cubic Ba2 O6 Ti1 Zr1 [Fm-3m, No. 225] / PET-OMAD-S (machine-learned potential) / bulk modulus: 160 GPa
RbPb2AsBr2 [P-6m2] / MACE-MPA-0 (machine-learned potential) / bulk modulus: 24 GPa
orthorhombic Nb2 W3 [Fmmm, No. 69] / PET-MAD-S 1.6 (machine-learned potential) / bulk modulus: 183 GPa
Ba2OI2 [Ibam] / MACE-MPA-0 (machine-learned potential) / bulk modulus: 23 GPa
tetragonal S1 Se1 [P4/mmm, No. 123] / rev-vdW-DF2 / bulk modulus: 78 GPa
tetragonal Hf1 N4 Zr2 [I-42d, No. 122] / PET-OMat-S (machine-learned potential) / bulk modulus: 126 GPa
Cd2ZnHgSSe3 [Pm] / Stillinger-Weber (force field) / bulk modulus: 59 GPa
rhombohedral Ca1 Hf1 N1 P1 [R3m, No. 160] / PET-OMat-S (machine-learned potential) / bulk modulus: 112 GPa
trigonal C2 Si3 Sn1 [P321, No. 150] / LDA / bulk modulus: 144 GPa
tetragonal Al1 Bi3 Ga2 [I-4m2, No. 119] / MACE-MPA-0 (machine-learned potential) / bulk modulus: 45 GPa
monoclinic Al1 Ga1 In4 S3 Se3 [Cm, No. 8] / PET-OMat-S+D3(BJ) (machine-learned potential) / bulk modulus: 28 GPa
rhombohedral Au2 In3 Sn1 [R3m, No. 160] / PET-OMAD-S (machine-learned potential) / bulk modulus: 68 GPa
orthorhombic Al1 As1 Ga1 In2 Sb3 [Pmm2, No. 25] / PBEsol / bulk modulus: 50 GPa
rhombohedral Al1 Ga2 In1 O6 [R3, No. 146] / SevenNet-l3i5 (machine-learned potential) / bulk modulus: 187 GPa
monoclinic B2 Mo2 P2 Ta1 W3 [Pm, No. 6] / PET-OMAD-S (machine-learned potential) / bulk modulus: 264 GPa
rhombohedral N8 Si3 Zr3 [R-3m, No. 166] / PET-OMat-S (machine-learned potential) / bulk modulus: 210 GPa
cubic Ag1 Li4 Na3 S4 [P-43m, No. 215] / PBE / bulk modulus: 37 GPa
Cu3Au-type PtNi₃ / EAM (force field) / bulk modulus: 211 GPa
monoclinic Ga1 In2 N3 [Cm, No. 8] / PET-OMat-S (machine-learned potential) / bulk modulus: 132 GPa
monoclinic Al3 As1 O12 P2 [C2, No. 5] / MACE-MPA-0 (machine-learned potential) / bulk modulus: 24 GPa
zinc blende SiGe [F-43m, No. 216] / PBE / bulk modulus: 71 GPa
cubic vacancy-ordered double perovskite Rb₂SnI₆ / PBEsol / bulk modulus: 12 GPa
tetragonal Ba2 S1 Se1 [P4/mmm, No. 123] / PET-OMat-S (machine-learned potential) / bulk modulus: 37 GPa
Fe5Co4Pd [P4/mmm] / SevenNet-0 (machine-learned potential) (remark: doubtful: it relaxed to a cell whose proportions differ from the given one's by over 8%) / bulk modulus: 104 GPa
bcc Fe [Im-3m, No. 229] / EAM (force field) / bulk modulus: 177 GPa [measured: bulk modulus 170 GPa (isothermal)]
orthorhombic S5 Ta2 [Pmmn, No. 59] / PBEsol / bulk modulus: 27 GPa
triclinic Bi1 Li4 S8 Sb1 Sc2 [P-1, No. 2] / MACE-MPA-0 (machine-learned potential) / bulk modulus: 48 GPa
cubic Al1 Ir1 Nb6 [Pm-3, No. 200] / r2SCAN / bulk modulus: 200 GPa
monoclinic N6 Sc5 Y1 [C2/m, No. 12] / PET-OMAD-S (machine-learned potential) / bulk modulus: 193 GPa
monoclinic As1 Nb3 P2 [C2, No. 5] / SevenNet-l3i5 (machine-learned potential) / bulk modulus: 181 GPa
Pb6S3SeTe2 [P2/m] / PET-OMat-S (machine-learned potential) / bulk modulus: 46 GPa
rhombohedral F2 Lu1 Se2 Y1 [R-3m, No. 166] / PET-MAD-S 1.6 (machine-learned potential) / bulk modulus: 73 GPa